Task: estimate the r2SCAN meta-GGA result for Cu3GeSe4 (I-42m).
Answer: net magnetization 0.00 μ_B/atom

Q: What does r²SCAN+rVV10 give for rhombohedral Sn4O3S (R3)?
A: The net magnetization is 0.00 μ_B/atom.

Q: What does r²SCAN+rVV10 give for monoclinic Sr3Ge2P2 (P2_1/m)?
A: The net magnetization is 0.00 μ_B/atom.

Task: estimate the r2SCAN meta-GGA result for hexagonal Zn3Co (P6_3/mmc).
Answer: net magnetization 0.00 μ_B/atom